crystal	symmetry	functional	formation energy [eV per atom]
BaCu9Al4	Ima2, No. 46	DFT (r2SCAN)	-0.21